orthorhombic Sc4AsO2 in Cccm by DFT (r2SCAN) => closest Sc–O contact distance 2.05 Å, closest Sc–As contact distance 2.86 Å
orthorhombic AuAg2Te3 in Immm by DFT (r2SCAN) => closest Au–Te contact distance 2.84 Å, closest Ag–Te contact distance 2.90 Å
C12H8N4O14Pr2 in C2/c by r2SCAN+rVV10 => closest O–H contact distance 0.98 Å, closest N–H contact distance 1.03 Å, closest C–H contact distance 1.08 Å, closest C–O contact distance 1.25 Å, closest C–N contact distance 1.32 Å, closest Pr–O contact distance 2.40 Å
CuAl in P21/m by DFT (r2SCAN) => closest Cu–Al contact distance 2.47 Å
tetragonal AuCuPdSc in I-4m2 by DFT (r2SCAN) => closest Pd–Au contact distance 2.81 Å, closest Sc–Cu contact distance 2.81 Å
orthorhombic AgK2RbBr4 in Cmcm by r2SCAN+rVV10 => closest Ag–Br contact distance 2.69 Å, closest K–Br contact distance 3.16 Å, closest Rb–Br contact distance 3.47 Å
trigonal Mn2AgRb3Br8 in P-3m1 by r2SCAN+U+rVV10 => closest Mn–Br contact distance 2.44 Å, closest Ag–Br contact distance 2.81 Å, closest Rb–Br contact distance 3.25 Å
Cs2CeV3F12 in R-3m by r2SCAN+U => closest V–F contact distance 2.00 Å, closest Ce–F contact distance 2.35 Å, closest Cs–F contact distance 3.01 Å
tetragonal SnRhNiTi in I-4m2 by DFT (r2SCAN) => closest Ni–Sn contact distance 2.71 Å, closest Ti–Ni contact distance 2.71 Å, closest Ti–Rh contact distance 2.71 Å
Mn3CoB4 in Pm by DFT (r2SCAN) => B–B nearest-neighbor distance 1.80 Å, closest Co–B contact distance 2.12 Å, closest Mn–B contact distance 2.14 Å
orthorhombic Ag2SeBr5 in Cmcm by r2SCAN+rVV10 => closest Se–Br contact distance 2.49 Å, closest Ag–Br contact distance 2.72 Å
ScTiGa in P4/nmm by DFT (r2SCAN) => closest Ti–Ga contact distance 2.76 Å, closest Sc–Ga contact distance 2.84 Å
NbPtTe5 in Cmcm by r2SCAN+rVV10 => closest Pt–Te contact distance 2.67 Å, closest Nb–Te contact distance 2.84 Å
triclinic C14H11ClO2 in P-1 by r2SCAN+rVV10 => closest H–O contact distance 1.00 Å, closest C–H contact distance 1.08 Å, closest C–O contact distance 1.25 Å, C–C nearest-neighbor distance 1.38 Å, closest C–Cl contact distance 1.73 Å
Y5Sb4As in I4/mmm by r2SCAN+rVV10 => closest Y–As contact distance 2.90 Å, closest Y–Sb contact distance 3.03 Å
tetragonal MgBa2 in I4/mmm by DFT (r2SCAN) => closest Ba–Mg contact distance 3.77 Å
monoclinic Zr2La5S12 in C2/m by r2SCAN+rVV10 => closest Zr–S contact distance 2.51 Å, closest La–S contact distance 2.82 Å
monoclinic PuKO3Cl in P2_1/m by DFT (r2SCAN) => closest Pu–O contact distance 1.78 Å, closest K–O contact distance 2.78 Å, closest Cl–O contact distance 2.95 Å
monoclinic CoNiCuO4 in C2/m by r2SCAN+U => closest Cu–O contact distance 1.86 Å, closest Co–O contact distance 1.90 Å, closest Ni–O contact distance 1.94 Å
monoclinic Pd4Mg2Sr3 in C2/m by DFT (r2SCAN) => closest Mg–Pd contact distance 2.61 Å, closest Sr–Pd contact distance 3.09 Å
monoclinic FeTb2Si2 in C2/m by DFT (r2SCAN) => closest Fe–Si contact distance 2.39 Å, Si–Si nearest-neighbor distance 2.49 Å, closest Tb–Si contact distance 2.91 Å
monoclinic Sn3Au2Sr in C2/m by DFT (r2SCAN) => closest Au–Sn contact distance 2.78 Å, closest Sr–Au contact distance 3.28 Å
Sr3CaMn2FeO10 in I4mm by r2SCAN+U => closest Fe–O contact distance 1.88 Å, closest Mn–O contact distance 1.90 Å, closest Sr–O contact distance 2.51 Å, closest Ca–O contact distance 2.63 Å
orthorhombic AuY2Ca in Cmcm by DFT (r2SCAN) => closest Y–Au contact distance 2.97 Å, closest Ca–Au contact distance 3.12 Å